{"compound": "InAl3As2Sb2", "space_group": "R3m, no. 160", "method": "PBEsol", "remark": "without LO-TO splitting", "maximum zone-center phonon frequency (no LO-TO splitting) [cm-1]": 355}
{"compound": "B2NAs", "space_group": "P-4m2, no. 115", "system": "P = 7.5 GPa", "method": "r2SCAN", "remark": "without LO-TO splitting", "maximum zone-center phonon frequency (no LO-TO splitting) [cm-1]": 887}
{"compound": "Zn2SSe", "space_group": "P-4m2, no. 115", "method": "r2SCAN", "remark": "without LO-TO splitting", "maximum zone-center phonon frequency (no LO-TO splitting) [cm-1]": 319}
{"compound": "CuIn2AsSe2", "space_group": "I-4m2, no. 119", "system": "biaxial ε_∥ = +1.5%, (001) plane", "method": "BEEF-vdW", "remark": "without LO-TO splitting", "maximum zone-center phonon frequency (no LO-TO splitting) [cm-1]": 203}
{"compound": "SrAuP", "space_group": "P63/mmc", "system": "on the lattice of SrAuAs", "method": "PET-OMat-S (machine-learned potential)", "remark": "without LO-TO splitting", "maximum zone-center phonon frequency (no LO-TO splitting) [cm-1]": 152}
{"compound": "CsRb2MnO4", "space_group": "I-4, no. 82", "system": "in the unit cell of CsRb2ReO4", "method": "HSE06", "remark": "without LO-TO splitting", "maximum zone-center phonon frequency (no LO-TO splitting) [cm-1]": 824}
{"compound": "Sn4SSeTe2", "space_group": "R3m, no. 160", "system": "biaxial ε_∥ = +1.2%, (11-20) plane", "method": "r2SCAN", "remark": "without LO-TO splitting", "maximum zone-center phonon frequency (no LO-TO splitting) [cm-1]": 193}
{"compound": "RbKTl2In4Te4", "space_group": "C2/m", "system": "on the lattice of RbKTl2Au4Te4", "method": "r2SCAN", "remark": "without LO-TO splitting", "maximum zone-center phonon frequency (no LO-TO splitting) [cm-1]": 158}
{"compound": "K3Ta2BiO9", "space_group": "P-3m1, no. 164", "system": "+2.25% (0001) biaxial strain, out-of-plane dimension fixed", "method": "HSE06", "remark": "without LO-TO splitting", "maximum zone-center phonon frequency (no LO-TO splitting) [cm-1]": 834}
{"compound": "Co4GeSi", "space_group": "P4/mmm, no. 123", "method": "MACE-MPA-0 (machine-learned potential)", "remark": "without LO-TO splitting", "maximum zone-center phonon frequency (no LO-TO splitting) [cm-1]": 368}
{"compound": "Cu4Bi", "space_group": "I4/m, no. 87", "method": "MACE-MPA-0 (machine-learned potential)", "remark": "without LO-TO splitting", "maximum zone-center phonon frequency (no LO-TO splitting) [cm-1]": 177}
{"compound": "VRu2Zn", "space_group": "P4/mmm, no. 123", "method": "HSE03", "remark": "without LO-TO splitting", "maximum zone-center phonon frequency (no LO-TO splitting) [cm-1]": 296}
{"compound": "PbSnSSe", "space_group": "R3m, no. 160", "method": "r2SCAN", "remark": "without LO-TO splitting", "maximum zone-center phonon frequency (no LO-TO splitting) [cm-1]": 185}
{"compound": "CdI2-type hafnium diselenide", "system": "uniaxially strained by -2.4% along [11-20]", "method": "rev-vdW-DF2", "remark": "without LO-TO splitting", "maximum zone-center phonon frequency (no LO-TO splitting) [cm-1]": 219}
{"compound": "ScRh3", "space_group": "Pm-3m, no. 221", "method": "rVV10", "remark": "without LO-TO splitting", "maximum zone-center phonon frequency (no LO-TO splitting) [cm-1]": 233}
{"compound": "SnGe3Si6", "space_group": "I-4m2, no. 119", "method": "r2SCAN", "remark": "without LO-TO splitting", "maximum zone-center phonon frequency (no LO-TO splitting) [cm-1]": 471}